Computed values

Formula & System & Functional & Remark & Total segregation energy divided by the number of solute atoms (from the most stable site in bulk CoSi₂, negative if bound) [eV] \\
\hline
F at the asymmetric 61.9° grain boundary (1 -5 5)/(-7 -1 1) (Σ17) in fluorite CoSi2 & lowest arrangement found, 3.96 solute atoms per nm² & GGA-PBEsol & not checked against measurements; the solute changed the boundary's structure; a lower structure may exist & -2.99 \\